{"compound": "sodium thallium bromide Na₂Tl₃Br₅", "space_group": "No. 12", "method": "PET-OMat-S (machine-learned potential)", "energy of formation [eV per atom]": -1.26}
{"compound": "GeBiTe3", "space_group": "P-31m", "method": "rev-vdW-DF2", "energy of formation [eV per atom]": -0.15}
{"compound": "CaMg₂CdTeSe₃", "space_group": "No. 71", "method": "r²SCAN", "energy of formation [eV per atom]": -1.29}
{"compound": "YBiO₂I₂", "space_group": "No. 99", "system": "two-dimensional (2D) nanosheet, 1-layer", "method": "MACE-MPA-0+D3(BJ) (machine-learned potential)", "energy of formation [eV per atom]": -2.11}
{"compound": "Y3AgZn2", "space_group": "P4/mmm", "method": "vdW-DF2", "remark": "doubtful: it includes the strain energy of another functional's geometry", "energy of formation [eV per atom]": -0.38}
{"compound": "titanium tin selenide TiSn₂Se₆", "space_group": "No. 12", "system": "two-dimensional (2D) nanosheet, 1-layer", "method": "r2SCAN+D3(BJ)", "energy of formation [eV per atom]": -0.60}
{"compound": "CaB2C2", "space_group": "I4/mcm", "method": "DFT-LDA", "remark": "doubtful: it includes the strain energy of another functional's geometry", "energy of formation [eV per atom]": -0.38}
{"compound": "Ba5SSe4", "space_group": "Immm", "method": "MACE-MPA-0 (machine-learned potential)", "energy of formation [eV per atom]": -2.06}
{"compound": "strontium hafnium zirconium oxide Sr₂HfZrO₆", "space_group": "No. 87", "method": "MACE-MPA-0 (machine-learned potential)", "energy of formation [eV per atom]": -3.47}
{"compound": "Mg₂Au₂Ag intermetallic", "space_group": "No. 127", "method": "GGA-PBEsol", "energy of formation [eV per atom]": -0.41}
{"compound": "Pd3Pt3CoAl2", "space_group": "Cm", "method": "PET-OMat-S (machine-learned potential)", "energy of formation [eV per atom]": -0.56}
{"compound": "CoCu₂Al₃ intermetallic", "space_group": "No. 156", "method": "DFT-LDA", "remark": "doubtful: it includes the strain energy of another functional's geometry", "energy of formation [eV per atom]": -0.13}
{"compound": "indium aluminum phosphide InAl₄P₅", "space_group": "No. 82", "method": "AM05", "remark": "doubtful: it includes the strain energy of another functional's geometry", "energy of formation [eV per atom]": -0.46}
{"compound": "Cd₄Hg₂SeSTe₄", "space_group": "No. 21", "method": "DFT-LDA", "remark": "doubtful: it includes the strain energy of another functional's geometry", "energy of formation [eV per atom]": -0.34}
{"compound": "VCdI4", "space_group": "C2/m", "method": "r2SCAN+D3(BJ)", "energy of formation [eV per atom]": -1.01}
{"compound": "Ge₅Si", "space_group": "No. 11", "method": "optB88-vdW", "remark": "doubtful: it includes the strain energy of another functional's geometry", "energy of formation [eV per atom]": 0.03}